Calculated properties

Task: estimate the r²SCAN result for Co14NiPd (Amm2, no. 38).
Answer: Ni local moment 0.80 Bohr magnetons and Pd local moment 0.35 Bohr magnetons

Q: What does r²SCAN give for NiPt6Al (Fmmm, no. 69)?
A: The Ni local moment is 0.93 Bohr magnetons.

Task: estimate the r²SCAN result for FeRuRhSi (F-43m).
Answer: Fe local moment 3.31 Bohr magnetons, Ru local moment 0.74 Bohr magnetons and Rh local moment 0.55 Bohr magnetons

Q: What does r²SCAN give for EuH2P2O7 (C2/c)?
A: The Eu local moment is 6.75 Bohr magnetons.

Q: What does r²SCAN+U give for MnZrV2O6 (P1, no. 1)?
A: The Mn local moment is 4.15 Bohr magnetons.

Q: What does r²SCAN give for Sc8Ga2Sn (C2/m, no. 12)?
A: The Ga local moment is -0.03 Bohr magnetons and the Sn local moment is -0.06 Bohr magnetons.

Task: estimate the r²SCAN+rVV10 result for PbCeCu2Cl8 (P-1, no. 2).
Answer: Ce local moment 0.71 Bohr magnetons and Cu local moment -0.25 Bohr magnetons

Q: What does r²SCAN+U+rVV10 give for MnAlCl6 (C2, no. 5)?
A: The Mn local moment is 3.78 Bohr magnetons.

Q: What does r²SCAN give for Pu2TcH6 (Fm-3m)?
A: The Pu local moment is 4.87 Bohr magnetons and the Tc local moment is -0.13 Bohr magnetons.

Task: estimate the r²SCAN result for Ba7Au4Zn (Cm).
Answer: Zn local moment 0.09 Bohr magnetons

Q: What does r²SCAN give for EuMo2Ge2N (P4/mmm, no. 123)?
A: The Eu local moment is 6.67 Bohr magnetons and the Mo local moment is -0.12 Bohr magnetons.

Task: estimate the r²SCAN+U+rVV10 result for Rb2NaVCl6 (Fm-3m, no. 225).
Answer: V local moment 1.74 Bohr magnetons

Task: estimate the r²SCAN result for EuAgP4O12 (P2_1/c, no. 14).
Answer: Ag local moment -0.06 Bohr magnetons and Eu local moment 6.02 Bohr magnetons

Task: estimate the r²SCAN result for ScTi5Ga6 (C2/m, no. 12).
Answer: Sc local moment 0.32 Bohr magnetons

Q: What does r²SCAN give for Eu2SbH (P4/nmm, no. 129)?
A: The Sb local moment is -0.13 Bohr magnetons.

Q: What does r²SCAN+U give for CuMgMn3O8 (C2/m)?
A: The Cu local moment is -0.73 Bohr magnetons.